DFT results

formula, functional, Pt-C distance in the transition state (breaking bond) [Å], magnitude of the transition state's imaginary frequency (rigid slab) [cm-1], net Bader charge on the adsorbate in the transition state [e], zero-point correction to the forward barrier [eV]
scission of surface-bound Pt(CH₂CHCH₂)(CH₂CHCH) into surface-bound Pt(CH₂CHCH₂) and CH₂CHCH on Pt(111), rev-vdW-DF2, 2.64, 184, 0.07, -0.03